DFT results

crystal & space group & functional & result \\
\hline
cubic perovskite RbTaO$_3$ & - & HSE06 hybrid DFT & computed band gap 3.4 eV \\
CaInLiS3 & C2/m & r²SCAN+rVV10 & volume 20 Å³/atom \\